Crystal & Space group & Functional & Remark & Result \\
\hline
CaYCu$_{4}$Si$_{4}$ & No. 123 & r2SCAN meta-GGA & - & elastic tensor component C$_{11}$ 209 GPa; elastic tensor component C$_{12}$ 45.3 GPa; elastic tensor component C$_{13}$ 76.6 GPa; elastic tensor component C$_{33}$ 207 GPa; elastic tensor component C$_{44}$ 80.0 GPa; elastic tensor component C$_{66}$ 57.9 GPa \\
LaFeWO6 & Pc & r2SCAN+U & - & effective mass of electrons at an angle of 12° to the normal of the ab plane 2.1 mₑ; m$_{e}$* at 12° from a 2.7 mₑ; effective mass of electrons along the crystallographic b axis 3.4 mₑ \\
Tl$_{3}$WO$_{7}$ & No. 63 & r2SCAN meta-GGA & - & number of electrons in occupied 2p states per O atom 4.8; E$_{F}$-referenced center of mass of the occupied O 2p partial DOS -4.16 eV \\
ordered Cs$_{0.5}$Na$_{0.5}$ClO$_{3}$ & No. 15 & r2SCAN meta-GGA & - & electron effective mass m* 2.20 mₑ \\
IrPtGa$_{2}$ & No. 123 & r2SCAN meta-GGA & metallic, and in good metals electrons carry most of the heat & B/G ratio 4.57; compressional wave velocity 4.27 km/s; transverse elastic wave velocity v$_{t}$ 1.76 km/s; v$_{m}$ 1.99 km/s; Debye characteristic temperature 243 K; minimum lattice thermal conductivity 0.73 W/(m·K) \\
SrBi$_{2}$OsO$_{8}$ & No. 65 & r2SCAN meta-GGA & - & effective mass of holes in the a direction 0.22 mₑ; hole effective mass along c 0.62 mₑ; hole effective mass along [010] 1.2 mₑ \\
K3CeBi3S8 (potassium cerium bismuth sulfide) & R-3m, #166 & r2SCAN+rVV10 & - & mean atoms-in-molecules (AIM) basin volume for K 21.6 Å3; mean atoms-in-molecules (AIM) basin volume for Ce 18.4 Å3; mean atoms-in-molecules (AIM) basin volume for Bi 22.1 Å3; mean atoms-in-molecules (AIM) basin volume for S 33.3 Å3 \\
La$_{4}$IrPtAg$_{2}$ & No. 10 & r2SCAN meta-GGA & - & partial DOS of La 5d states at E$_{F}$ per eV and La atom 0.85; partial DOS of La 4f states at E$_{F}$ per eV and La atom 0.099; partial DOS of Ir 5d states at E$_{F}$ per eV and Ir atom 0.083; partial DOS of Pt 5d states at E$_{F}$ per eV and Pt atom 0.058; partial DOS of Ag 4d states at E$_{F}$ per eV and Ag atom 0.025 \\
CeCoO$_{3}$ & No. 63 & r2SCAN+U & - & electron effective mass along a 12 mₑ \\
Na$_{2}$Hg$_{3}$S$_{4}$ & No. 61 & HSE06 hybrid DFT & - & theoretical direct gap E$_{g}$^dir 2.23 eV; theoretical energy gap including spin-orbit interaction 2.22 eV; theoretical direct band gap with SOC 2.23 eV \\
CsFeMo2O8 (cesium iron molybdenum oxide) & P-3m1, #164 & r2SCAN+U & - & ∂E$_{g}$/∂p 22.9 meV/GPa; theoretical band gap volume deformation potential -0.56 eV; theoretical volume deformation potential of the minimum direct band gap -0.60 eV; slope of ln(magnetic moment) vs. ln(volume) 0.01; bulk modulus under hydrostatic loading 24.4 GPa \\
Ag2MnSiS4 & I-42m & r2SCAN meta-GGA & - & electron effective mass m* 0.48 mₑ \\
Ba$_{2}$AuGeSi$_{2}$ & No. 69 & r2SCAN meta-GGA & - & reflectance at a wavelength of 450 nm 40 %; reflectance at a wavelength of 550 nm 42 %; reflectance at a wavelength of 633 nm 42 %; reflectance at a wavelength of 650 nm 42 % \\
Mo$_{8}$Fe & No. 139 & r2SCAN meta-GGA & - & net spin moment 0.00 μB/atom \\
Ni$_{3}$Mn$_{3}$S$_{8}$ & No. 166 & r2SCAN meta-GGA & - & saturation magnetization 0.37 T; spin polarization at E$_{F}$ 11 % \\
Ca2PbGeCl8 & P2/m & r2SCAN shifted to the HSE06 gap with spin–orbit coupling & - & E$_{onset}$ (direct absorption, α = 1/μm) 4.18 eV; theoretical absorption onset relative to the band gap 0.42 eV; E$_{onset}$ (direct absorption, α = 10/μm) 4.54 eV; α$_{direct}$ at λ = 589 nm 0.00 per μm; theoretical maximum power conversion efficiency of a 0.5 μm thick solar cell from direct absorption 0.0 % \\